high-pressure rhombohedral KO3Cl, neutral vacant oxygen site, 45-atom supercell, referenced to the pure elements
functional: vdW-DF
remark: doubtful: it includes the strain energy of another functional's geometry
E_form: 0.63 eV

MgAg in No. 166, neutral silver on the magnesium site, 32-site supercell, μ_Mg at the Mg-rich limit
functional: PET-OMAD-S (machine-learned potential)
E_form: 0.11 eV

NaH in No. 139, neutral oxygen in an interstitial position, 32-atom supercell at +1% equibiaxial strain parallel to (001), H-rich growth conditions
functional: LDA
remark: doubtful: it includes the strain energy of another functional's geometry
E_form: -4.02 eV

Hf3ZrO8 in No. 121, neutral vacant oxygen site (next to 1 Hf and 1 Zr), 24-atom supercell, referenced to the pure elements
functional: PBE
E_form: 5.94 eV

VWN2 in Imm2, neutral N vacancy, 32-atom cell, from the pure elements
functional: r2SCAN+SOC
remark: doubtful: it includes the strain energy of another functional's geometry
E_form: 2.29 eV

Sc2AgTiN4 in No. 187, neutral vacant titanium site, 32-atom supercell, referenced to the pure elements
functional: PBEsol
E_form: 7.52 eV

InGaSSe in No. 187, neutral vacant selenium site, 32-atom supercell, referenced to the pure elements
functional: r2SCAN+D4
remark: doubtful: it includes the strain energy of another functional's geometry
E_form: 2.02 eV

CoNiSi4 in R-3m, neutral Si-on-Co antisite, 24-atom cell, from the pure elements
functional: LDA
remark: doubtful: it includes the strain energy of another functional's geometry
E_form: 3.51 eV

BaPd2As2 in No. 10, neutral vacant palladium site, 30-atom supercell, referenced to the pure elements
functional: PBE
remark: doubtful: it includes the strain energy of another functional's geometry
E_form: 0.56 eV

GaSc5N6 in Pm, neutral Ga interstitial, 24-atom cell, from the pure elements
functional: PET-OMat-S (machine-learned potential)
E_form: 4.31 eV

NbWS3Se in No. 156, neutral vacant sulfur site (site 1 of 3), 24-atom supercell, referenced to the pure elements
functional: MACE-MPA-0 (machine-learned potential)
remark: doubtful: it includes the strain energy of another functional's geometry
E_form: 3.10 eV

Ge5SiN8 in No. 6, neutral vacant germanium site (site 3 of 5), 28-atom supercell, referenced to the pure elements
functional: PBEsol
E_form: 9.36 eV

Suzuki-type Li6VCl8, neutral vacant chlorine site (5-fold site), 30-atom supercell, referenced to the pure elements
functional: LDA
E_form: 4.40 eV

Sc3GaN4 in No. 123, neutral vacant nitrogen site (next to 4 Ga and 2 Sc), 32-atom supercell, referenced to the pure elements
functional: SCAN
remark: doubtful: it includes the strain energy of another functional's geometry
E_form: 2.35 eV

BaPbNb2O6 in No. 123, neutral niobium interstitial, 30-atom supercell, referenced to the pure elements
functional: MACE-MPA-0 (machine-learned potential)
E_form: 3.42 eV

SnPbSi6 in No. 160, neutral vacant tin site, 32-atom supercell, referenced to the pure elements
functional: LDA
remark: doubtful: it includes the strain energy of another functional's geometry
E_form: 2.76 eV

fluorite-type CoSi2 in Fm-3m, neutral Co-on-Si antisite, 24-atom cell, Co-rich
functional: SevenNet-l3i5 (machine-learned potential)
E_form: 0.58 eV

GeSi5 in Imm2, neutral Ge vacancy, 30-atom cell, Ge-rich
functional: PBE
remark: doubtful: it includes the strain energy of another functional's geometry
E_form: 3.37 eV

GaAl7As4Sb4 in P1, neutral As-on-Sb antisite (site 2 of 4), 32-atom cell, from the pure elements
functional: PBEsol
remark: doubtful: it relaxed to a cell whose proportions differ from the given one's by over 8%
E_form: -0.62 eV

MoGeSi in No. 107, neutral vacant silicon site, 27-atom supercell, referenced to the pure elements
functional: PBEsol
E_form: 2.63 eV

MgCd2ZnO4 in No. 6, neutral zinc on the cadmium site (site 2 of 2), 32-atom supercell, referenced to the pure elements
functional: revPBE
remark: doubtful: it includes the strain energy of another functional's geometry
E_form: -1.14 eV

α-Ge3N4, neutral vacant germanium site (site 2 of 2), 28-site supercell, μ_N at the N-rich limit
functional: PBE
remark: doubtful: it includes the strain energy of another functional's geometry
E_form: 8.08 eV

Ge2Si3 in No. 8, neutral vacant silicon site (site 3 of 6), 30-site supercell, μ_Si at the Si-rich limit
functional: rSCAN
remark: doubtful: it includes the strain energy of another functional's geometry
E_form: 3.98 eV

HfZr3O8 in No. 25, neutral vacant oxygen site (site 6 of 6), 24-atom supercell, referenced to the pure elements
functional: PBE
remark: doubtful: it includes the strain energy of another functional's geometry
E_form: 5.79 eV

NaLiCu2O4 in No. 2, neutral vacant copper site (site 1 of 2), 24-atom supercell, referenced to the pure elements
functional: MACE-MPA-0 (machine-learned potential)
E_form: 4.00 eV

YSc2InN4 in No. 160, neutral scandium on the yttrium site, 32-atom supercell, referenced to the pure elements
functional: PBE
E_form: -0.40 eV

AlCu in No. 166, neutral vacant aluminum site, 32-site supercell, μ_Al at the Al-rich limit
functional: MACE-MPA-0 (machine-learned potential)
E_form: 0.84 eV

MgAu2Al in No. 194, neutral gold on the aluminum site, 32-atom supercell, referenced to the pure elements
functional: PBE
E_form: 0.81 eV

MoReSn2S8 in P3m1, neutral Sn vacancy (site 1 of 2), 36-atom cell, from the pure elements
functional: PBE+D3(BJ)
E_form: 3.46 eV

TiNbCN in P-6m2, neutral Nb vacancy (next to 5 C), 36-atom cell, from the pure elements
functional: PET-OMAD-S (machine-learned potential)
E_form: 5.31 eV

TiRuIrAl in No. 35, neutral iridium on the ruthenium site, 32-atom supercell at +3.6% equibiaxial strain parallel to (110), pure elements as reservoirs
functional: PBEsol
E_form: -0.07 eV

Ga4AlAs5 in No. 82, neutral aluminum on the arsenic site (next to 1 Al and 3 Ga), 30-atom supercell, referenced to the pure elements
functional: PBE
E_form: 2.78 eV